DFT results

Task: estimate the HSE06 on r²SCAN geometries result for an In atom (neighbours O at 2.10, 2.11, 2.24 and 2.42 Å; nearest metal Zn at 2.99 Å; 2.18 Å from the defect) with the most spin in its sphere at an O vacancy (charge +1; the missing O was bonded to 2 In, 1 Ga and 1 Zn; nearest metals Zn at 2.2 Å, In at 2.2 Å, In at 2.4 Å, Ga at 2.8 Å and Zn at 3.2 Å) in amorphous InGaZnO4 (remark: a learned potential made the glass; it may ionize in a larger cell; this form is never the stable one in HSE06).
Answer: atomic s spin population ρs in the PAW sphere 0.123 electrons, l = 1 projected spin population in the atom's PAW augmentation sphere 0.054 electrons and d spin density integrated over the atom's PAW sphere 0.009 electrons